Q: What does PBE0-D3(BJ)/SMD//B3LYP-D4 give for the Si–O bond-breaking reaction of Si(SiH3)3-OH (a cluster representing silicon) with H3PO4 in water (3 additional explicit water molecules, 1 M etchant, direct pathway without adduct formation) (remark: this method missed its lab check)?
A: The ΔG(separated reactants → reactant complex) at 25 °C is 13.7 kJ mol⁻¹, the Gibbs energy of the transition state relative to the separated reactants (Si-O forms, Si-O breaks and H transfer, 25 °C) is 59.8 kJ/mol and the ΔG_PC relative to isolated reactants (T = 25 °C) is 0.4 kJ mol⁻¹.

Q: What does PBE0-D3(BJ)/SMD//B3LYP-D4 give for the aqueous cleavage of the Si-O bond of Si(CH(CH3)2)(OH)2-OSiH3 (a cluster model of a low-k film or a silane's monolayer) by HF2⁻ (3 additional explicit H₂O, etchant at 1 mol L⁻¹, associative reaction path) (remark: this method missed its lab check)?
A: The ΔG(separated reactants → reactant complex) at 25 °C is 11.8 kJ mol⁻¹, the Gibbs energy of activation Δ‡G for TS1 measured from the isolated reactants (formation of the Si-F bond, 25 °C) is 68.3 kJ mol⁻¹, the ΔG(INT) vs. separated reactants (adduct, 25 °C) is 56.4 kJ mol⁻¹, the free-energy change from the separated reactants to the second transition state (Si–O bond scission accompanied by hydrogen transfer) at 25 °C is 62.5 kJ mol⁻¹ and the ΔG_PC relative to isolated reactants (T = 25 °C) is 15.2 kJ mol⁻¹.

Task: estimate the LC-ωPBE-D3(BJ)/SMD//B3LYP-D4 result for the aqueous oxidation of the Si-H bond of Si(SiH3)(NH2)(OH)-H (a cluster model of silicon with nitrogen) by peracetic acid (3 further explicit waters, etchant at 1 mol/L, multistep oxidation) (remark: this method missed its lab check).
Answer: ΔG(separated reactants → reactant complex) at 25 °C 26.7 kJ mol⁻¹, Gibbs energy of activation Δ‡G for TS1 measured from the isolated reactants (formation of the Si-O bond, 25 °C) 36.0 kJ mol⁻¹, ΔG(INT) vs. separated reactants (adduct, 25 °C) -7.5 kJ mol⁻¹, relative free energy ΔG of transition state 2 (H–O formation with rupture of Si–H and O–O) at 25 °C with the separated reactants taken as zero 62.4 kJ mol⁻¹ and ΔG_PC relative to isolated reactants (T = 25 °C) -462.1 kJ mol⁻¹

Task: estimate the ωB97M-V/C-PCM//B3LYP-D4 result for the aqueous cleavage of the Si-C bond of Si(OH)F2-CH2SiH3 (a cluster model of SiC or SiCO) by HF (3 further explicit waters, etchant at 1 mol/L, associative path) (remark: this method missed its lab check).
Answer: ΔG(separated reactants → reactant complex) at 25 °C 24.7 kJ mol⁻¹, Gibbs free energy of the first transition state (Si-F bond formation and 2 H transfers) relative to the separated reactants at 25 °C 50.7 kJ mol⁻¹, ΔG(INT) vs. separated reactants (adduct, 25 °C) 27.0 kJ mol⁻¹, Gibbs free energy of TS2 (Si–C bond cleavage with H transfer) relative to the separated reactants at 25 °C 152.9 kJ mol⁻¹ and ΔG_PC relative to isolated reactants (T = 25 °C) -42.6 kJ mol⁻¹

Task: estimate the LC-ωPBE-D3(BJ)/SMD//B3LYP-D4 result for the wet chemical oxidation of the Si-Sn bond in SiGeSn (cluster model SiH3-SnH3) by HO2⁻ in water (multistep oxidation in 1 M etchant with 3 extra explicit solvent waters) (remark: this method missed its lab check).
Answer: ΔG(separated reactants → reactant complex) at 25 °C 15.3 kJ mol⁻¹, Gibbs energy of activation Δ‡G for TS1 measured from the isolated reactants (formation of the Si-O bond, 25 °C) 35.1 kJ mol⁻¹, ΔG(INT) vs. separated reactants (adduct, 25 °C) 27.3 kJ mol⁻¹, TS2 free energy at 25 °C referenced to infinitely separated reactants (Sn-O bond making, Si-Sn and O-O bond breaking, H transfer) 66.4 kJ mol⁻¹ and ΔG_PC relative to isolated reactants (T = 25 °C) -403.8 kJ mol⁻¹

Task: estimate the r2SCAN-D4/SMD//B3LYP-D4 result for the aqueous cleavage of the Ta-N bond of TaO(OH)2-NHTaO(OH)2 (a cluster model of the oxidised surface of a nitride of Ta) by HF2⁻ (3 further explicit waters, etchant at 1 mol/L, a path on which the metal first binds the new group) (remark: this method missed its lab check; includes the metal's uptake of water; the metal may hold too few waters; forms with a further bridge, which can be much lower, were left out).
Answer: ΔG(separated reactants → reactant complex) at 25 °C -105.0 kJ mol⁻¹, Gibbs energy of activation for TS1 measured from the separated reactants (Ta-F formation and H transfer, 25 °C) -75.9 kJ mol⁻¹, relative Gibbs energy ΔG of the intermediate (bond uncleaved, incoming non-water group bound to the metal, 25 °C, separated reactants as zero) -154.2 kJ mol⁻¹, free-energy change from the separated reactants to the second transition state (Ta–N bond scission accompanied by hydrogen transfer) at 25 °C -108.6 kJ mol⁻¹ and ΔG_PC relative to isolated reactants (T = 25 °C) -206.9 kJ mol⁻¹

Task: estimate the LC-ωPBE-D3(BJ)/SMD//B3LYP-D4 result for the aqueous oxidation of the Si-Si bond of SiH2-SiH2 in the ring SiH2(SiH2)3 (a cluster model of amorphous silicon) by HO2⁻ (multistep oxidation in 1 M etchant with 3 extra explicit solvent waters) (remark: this method missed its lab check).
Answer: ΔG(separated reactants → reactant complex) at 25 °C 20.5 kJ mol⁻¹, Gibbs energy of activation Δ‡G for TS1 measured from the isolated reactants (formation of the Si-O bond, 25 °C) 28.7 kJ mol⁻¹, Gibbs free energy of the first intermediate (bond intact) relative to the separated reactants at 25 °C 16.3 kJ mol⁻¹, ΔG(TS2, Si–Si cleavage) vs. separated reactants at 25 °C 29.7 kJ mol⁻¹, second-intermediate free energy ΔG measured from the separate reactants at 25 °C (bond ruptured, nothing bound in its place) 7.5 kJ mol⁻¹ and Gibbs energy of the third transition state relative to the separated reactants (Si-O forms and O-O breaks, 25 °C) 57.0 kJ/mol

Q: What does ωB97M-V/C-PCM//B3LYP-D4 give for the aqueous NbO(OH)2-ONbO(OH)2 + HCl reaction (Nb–O cleavage, Nb2O5 cluster model) (microsolvated by 3 additional H2O, c(preassociated etchant) = 1 mol/L, entering ligand first adds to the metal center) (remark: this method missed its lab check; includes the metal's uptake of water; the metal may hold too few waters; forms with a further bridge, which can be much lower, were left out)?
A: The ΔG(separated reactants → reactant complex) at 25 °C is -66.1 kJ mol⁻¹, the Gibbs energy of activation Δ‡G for TS1 measured from the isolated reactants (formation of the Nb-Cl bond, 25 °C) is -26.8 kJ mol⁻¹, the free energy of intermediate 1 (bond not yet cleaved, new ligand other than water bound to the metal) at 25 °C with respect to the separated reactants is -87.2 kJ mol⁻¹, the TS2 free energy vs. free reactants (2 H transfers, 25 °C) is -19.1 kJ mol⁻¹, the G(INT2) − G(separated reactants) at 25 °C (bond intact, new non-aqua ligand on the metal) is -51.7 kJ mol⁻¹ and the Gibbs energy ΔG of the Nb–O bond-breaking transition state TS3 at 25 °C referenced to infinitely separated reactants is -7.5 kJ mol⁻¹.

Q: What does LC-ωPBE-D3(BJ)/SMD//B3LYP-D4 give for the aqueous Zr(OH)2F-OZr(OH)3 + HF + H3O⁺ reaction (Zr–O cleavage, ZrO2 cluster model) (microsolvated by 3 additional H2O, c(preassociated etchant) = 1 mol/L, entering ligand first adds to the metal center) (remark: this method missed its lab check; includes the metal's uptake of water; the metal may hold too few waters; forms with a further bridge, which can be much lower, were left out)?
A: The ΔG(separated reactants → reactant complex) at 25 °C is -108.8 kJ mol⁻¹, the Gibbs energy of activation Δ‡G for TS1 measured from the isolated reactants (formation of the Zr-F bond, 25 °C) is -90.0 kJ mol⁻¹, the free energy of intermediate 1 (bond not yet cleaved, new ligand other than water bound to the metal) at 25 °C with respect to the separated reactants is -163.3 kJ mol⁻¹, the TS2 free energy vs. free reactants (2 H transfers, 25 °C) is -114.0 kJ mol⁻¹, the G(INT2) − G(separated reactants) at 25 °C (bond intact, new non-aqua ligand on the metal) is -176.3 kJ mol⁻¹ and the free energy of intermediate 3 with respect to the isolated reactants at 25 °C (bond not yet cleaved, metal bearing a new group other than water) is -122.4 kJ mol⁻¹.

Task: estimate the PBE0-D3(BJ)/SMD//B3LYP-D4 result for the Si-Si bond-breaking attack of OH⁻(aq) on the SiH2(OH)-SiH2SiH3 cluster model of silicon (3 additional explicit H₂O, etchant at 1 mol L⁻¹, associative reaction path) (remark: this method missed its lab check).
Answer: ΔG(separated reactants → reactant complex) at 25 °C -16.6 kJ mol⁻¹, Gibbs energy of activation Δ‡G for TS1 measured from the isolated reactants (formation of the Si-O bond, 25 °C) 36.0 kJ mol⁻¹, Gibbs energy change from the separated reactants to the first intermediate (adduct) at 25 °C 16.5 kJ mol⁻¹, relative free energy of the bond-cleaved second intermediate bearing a new group on its center (25 °C, sum of isolated reactants set to zero) -16.1 kJ mol⁻¹, TS3 free energy referenced to the free reactants (H transfer, 25 °C) -9.8 kJ mol⁻¹ and ΔG_PC relative to isolated reactants (T = 25 °C) -85.2 kJ mol⁻¹

Q: What does r2SCAN-D4/SMD//B3LYP-D4 give for the aqueous cleavage of the As-O bond of As(OH)2-OAs(OH)2 (a cluster model of the native oxide of a III-V compound of As) by water (3 further explicit waters, in pure water, associative path) (remark: this method missed its lab check)?
A: The ΔG(separated reactants → reactant complex) at 25 °C is 8.3 kJ mol⁻¹, the ΔG(INT) vs. separated reactants (adduct, 25 °C) is 70.4 kJ mol⁻¹ and the ΔG_PC relative to isolated reactants (T = 25 °C) is 2.5 kJ mol⁻¹.

Task: estimate the r2SCAN-D4/SMD//B3LYP-D4 result for the Si–O bond-breaking reaction of SiH2(SiH3)-OH (a cluster representing silicon) with H3PO4 in water (3 additional explicit H₂O, etchant at 1 mol L⁻¹, associative reaction path) (remark: this method missed its lab check).
Answer: ΔG(separated reactants → reactant complex) at 25 °C 11.5 kJ mol⁻¹, Gibbs energy of activation for TS1 measured from the separated reactants (Si-O formation and H transfer, 25 °C) 49.6 kJ mol⁻¹ and ΔG_PC relative to isolated reactants (T = 25 °C) 3.1 kJ mol⁻¹

Task: estimate the ωB97M-V/C-PCM//B3LYP-D4 result for the aqueous cleavage of the Ge-Si bond of Ge(OSiH3)2(SiH3)-SiH3 (a cluster model of SiGe under its native oxide) by F⁻ (3 additional explicit H₂O, etchant at 1 mol L⁻¹, associative reaction path) (remark: this method missed its lab check).
Answer: ΔG(separated reactants → reactant complex) at 25 °C 15.4 kJ mol⁻¹, Gibbs energy change from the separated reactants to the first intermediate (adduct) at 25 °C 15.0 kJ mol⁻¹, Gibbs energy of the second transition state relative to the separated reactants (Ge-O forms and Ge-Si breaks, 25 °C) 127.8 kJ/mol, relative free energy of the bond-cleaved second intermediate bearing a new group on its center (25 °C, sum of isolated reactants set to zero) 116.6 kJ mol⁻¹ and ΔG_PC relative to isolated reactants (T = 25 °C) -17.4 kJ mol⁻¹

Task: estimate the ωB97M-V/SMD//B3LYP-D4 result for the wet-etch step in which aqueous OH⁻ breaks the In-As bond of the InAs cluster model In(OH)2(H2O)-AsH2 (with 3 extra water molecules treated explicitly, 1 mol L⁻¹ etchant, via hydrolysis) (remark: this method missed its lab check; includes the metal's uptake of water; the metal may hold too few waters).
Answer: ΔG(separated reactants → reactant complex) at 25 °C -35.9 kJ mol⁻¹, Gibbs energy of the intermediate relative to the separated reactants (with the bond broken and no new group other than water on the metal, 25 °C) 61.5 kJ/mol, G_rel of the 2nd TS (H transfer, 25 °C, reference: reactants at infinite separation) 74.5 kJ mol⁻¹ and ΔG_PC relative to isolated reactants (T = 25 °C) 9.3 kJ mol⁻¹

Q: What does ωB97M-V/C-PCM//B3LYP-D4 give for the aqueous cleavage of the Si-H bond of Si(OSiH3)3-H (a cluster model of silicon's native oxide) by F⁻ with NH4⁺ (3 extra explicit H2O, [preassociated etchant] = 1 M, associative mechanism) (remark: this method missed its lab check)?
A: The ΔG(separated reactants → reactant complex) at 25 °C is 35.0 kJ mol⁻¹, the Gibbs energy of activation Δ‡G for TS1 measured from the isolated reactants (formation of the Si-F bond, 25 °C) is 39.0 kJ mol⁻¹, the ΔG(INT) vs. separated reactants (adduct, 25 °C) is 26.4 kJ mol⁻¹, the ΔG(separated reactants → TS2) at 25 °C (2 H transfers with Si–H bond breaking) is 79.5 kJ mol⁻¹ and the ΔG_PC relative to isolated reactants (T = 25 °C) is -64.9 kJ mol⁻¹.

Q: What does ωB97M-V/C-PCM//B3LYP-D4 give for Ga–As hydrolysis (cluster: Ga(OH)2(H2O)-AsH2, model for: GaAs, reagent and solvent: water) (hydrolyzed in pure water, 3 more waters included explicitly) (remark: this method missed its lab check; includes the metal's uptake of water; the metal may hold too few waters)?
A: The ΔG(separated reactants → reactant complex) at 25 °C is -11.4 kJ mol⁻¹, the Gibbs free energy of the first transition state (H transfer) relative to the separated reactants at 25 °C is 79.2 kJ mol⁻¹, the free energy of the intermediate with respect to the isolated reactants at 25 °C (bond unbroken, no new group on the metal center except water) is 52.8 kJ mol⁻¹ and the ΔG_PC relative to isolated reactants (T = 25 °C) is 5.3 kJ mol⁻¹.